[DFT (r2SCAN)] MnIr₈ (I4/mmm, #139), He interstitial (Heᵢ): single-atom helium binding energy in the host = -5.42 eV, ΔV on adding one He atom = 7.0 Å^3, M_tot(host cell + one He atom) − M_tot(host cell) = 0.28 Bohr magnetons
[DFT (r2SCAN)] MoP₂ (molybdenum diphosphide) (Cmc2₁, #36), He interstitial (Heᵢ) (remark: in a cell of 12 atoms): single-atom helium binding energy in the host = -3.03 eV, ΔV on adding one He atom = 6.4 Å^3
[DFT (r2SCAN)] Zr₄C₃N (R3̄m, #166), He interstitial (Heᵢ): single-atom helium binding energy in the host = -3.57 eV, ΔV on adding one He atom = 5.6 Å^3, M_tot(host cell + one He atom) − M_tot(host cell) = 0.00 Bohr magnetons
[DFT (r2SCAN)] Zr₂TiN₂ (C2/m, #12), He interstitial (Heᵢ): single-atom helium binding energy in the host = -2.72 eV, ΔV on adding one He atom = 4.3 Å^3, M_tot(host cell + one He atom) − M_tot(host cell) = 0.00 Bohr magnetons
[DFT (r2SCAN)] SrRh₄As₂ (P4₂/mnm, #136), He interstitial (Heᵢ): single-atom helium binding energy in the host = -1.89 eV, ΔV on adding one He atom = 4.8 Å^3, M_tot(host cell + one He atom) − M_tot(host cell) = 0.00 Bohr magnetons
[DFT (r2SCAN)] TaPd₆In (P4/mmm, #123), He interstitial (Heᵢ) (remark: in a cell of 16 atoms): single-atom helium binding energy in the host = -3.40 eV, ΔV on adding one He atom = 12.9 Å^3
[DFT (r2SCAN)] TaP2 (C2/m), interstitial He (remark: in a cell of 18 atoms): single-atom helium binding energy in the host = -2.75 eV, ΔV on adding one He atom = 5.8 Å^3
[DFT (r2SCAN)] Fe₂CoSn₃ (Cmmm, #65), He interstitial (Heᵢ): single-atom helium binding energy in the host = -0.73 eV, ΔV on adding one He atom = 2.1 Å^3, M_tot(host cell + one He atom) − M_tot(host cell) = -0.26 Bohr magnetons
[DFT (r2SCAN)] MgHf3N (Cmcm), interstitial He: single-atom helium binding energy in the host = -2.42 eV, ΔV on adding one He atom = 5.2 Å^3, M_tot(host cell + one He atom) − M_tot(host cell) = 0.00 Bohr magnetons
[DFT (r2SCAN)] Sc₈CS₄ (R3̄m, #166), He interstitial (Heᵢ): single-atom helium binding energy in the host = -1.58 eV, ΔV on adding one He atom = 5.7 Å^3, M_tot(host cell + one He atom) − M_tot(host cell) = 0.00 Bohr magnetons
[DFT (r2SCAN)] Ni3P-type Ta₃Ge, He interstitial (Heᵢ): single-atom helium binding energy in the host = -3.57 eV, ΔV on adding one He atom = 3.7 Å^3, M_tot(host cell + one He atom) − M_tot(host cell) = 0.00 Bohr magnetons
[DFT (r2SCAN)] Heusler Ni₂NbAl, He interstitial (Heᵢ): single-atom helium binding energy in the host = -4.31 eV, ΔV on adding one He atom = 9.7 Å^3, M_tot(host cell + one He atom) − M_tot(host cell) = 0.00 Bohr magnetons
[DFT (r2SCAN)] NiCuAl (Cmcm, #63), He interstitial (Heᵢ): single-atom helium binding energy in the host = -4.29 eV, ΔV on adding one He atom = 10.8 Å^3, M_tot(host cell + one He atom) − M_tot(host cell) = 0.00 Bohr magnetons
[DFT (r2SCAN)] AgTaO3 (R-3c), interstitial He (remark: in a cell of 20 atoms): single-atom helium binding energy in the host = -1.58 eV, ΔV on adding one He atom = 5.0 Å^3
[DFT (r2SCAN)] Ni₄GeSi₃ (P2₁/m, #11), He interstitial (Heᵢ): single-atom helium binding energy in the host = -3.65 eV, ΔV on adding one He atom = 7.4 Å^3, M_tot(host cell + one He atom) − M_tot(host cell) = 0.00 Bohr magnetons
[r2SCAN+rVV10] GeAsTe2 (P4/mmm), interstitial He: single-atom helium binding energy in the host = -1.09 eV, ΔV on adding one He atom = 15.0 Å^3, M_tot(host cell + one He atom) − M_tot(host cell) = 0.00 Bohr magnetons
[DFT (r2SCAN)] Nb3AlC (Cmcm), interstitial He: single-atom helium binding energy in the host = -3.64 eV, ΔV on adding one He atom = 3.2 Å^3, M_tot(host cell + one He atom) − M_tot(host cell) = 0.00 Bohr magnetons
[DFT (r2SCAN)] Hf₅CN₄ (R3̄m, #166), He interstitial (Heᵢ): single-atom helium binding energy in the host = -4.23 eV, ΔV on adding one He atom = 5.4 Å^3, M_tot(host cell + one He atom) − M_tot(host cell) = 0.00 Bohr magnetons
[DFT (r2SCAN)] La₂MgVO₆ (R3̄, #148), He interstitial (Heᵢ) (remark: in a cell of 20 atoms): single-atom helium binding energy in the host = -1.84 eV, ΔV on adding one He atom = 7.9 Å^3
[DFT (r2SCAN)] Sc₄ZnGa₃ (R3̄m, #166), He interstitial (Heᵢ) (remark: in a cell of 24 atoms): single-atom helium binding energy in the host = -2.62 eV, ΔV on adding one He atom = 9.9 Å^3
[DFT (r2SCAN)] Pt₁₃B₂ (P1̄, #2), He interstitial (Heᵢ): single-atom helium binding energy in the host = -3.10 eV, ΔV on adding one He atom = 8.0 Å^3, M_tot(host cell + one He atom) − M_tot(host cell) = 0.00 Bohr magnetons
[DFT (r2SCAN)] PbO2 (Pnma), interstitial He: single-atom helium binding energy in the host = -0.78 eV, ΔV on adding one He atom = 4.7 Å^3, M_tot(host cell + one He atom) − M_tot(host cell) = 0.00 Bohr magnetons
[DFT (r2SCAN)] CoNi₇Si₈ (P1̄, #2), He interstitial (Heᵢ): single-atom helium binding energy in the host = -3.94 eV, ΔV on adding one He atom = 7.1 Å^3, M_tot(host cell + one He atom) − M_tot(host cell) = 0.00 Bohr magnetons
[DFT (r2SCAN)] Zr₃InN (Cmcm, #63), He interstitial (Heᵢ) (remark: in a cell of 20 atoms): single-atom helium binding energy in the host = -2.47 eV, ΔV on adding one He atom = 5.6 Å^3
[DFT (r2SCAN)] Y2C2S (C2/c), interstitial He: single-atom helium binding energy in the host = -1.73 eV, ΔV on adding one He atom = 7.4 Å^3, M_tot(host cell + one He atom) − M_tot(host cell) = 0.00 Bohr magnetons
[DFT (r2SCAN)] CoNi₂ (Immm, #71), He interstitial (Heᵢ): single-atom helium binding energy in the host = -4.73 eV, ΔV on adding one He atom = 8.0 Å^3, M_tot(host cell + one He atom) − M_tot(host cell) = -0.12 Bohr magnetons
[DFT (r2SCAN)] Hf₂TiN (Immm, #71), He interstitial (Heᵢ): single-atom helium binding energy in the host = -3.00 eV, ΔV on adding one He atom = 5.0 Å^3, M_tot(host cell + one He atom) − M_tot(host cell) = 0.00 Bohr magnetons
[DFT (r2SCAN)] CaNi₃ZnAl (P2/m, #10), He interstitial (Heᵢ): single-atom helium binding energy in the host = -1.47 eV, ΔV on adding one He atom = 4.3 Å^3, M_tot(host cell + one He atom) − M_tot(host cell) = 0.00 Bohr magnetons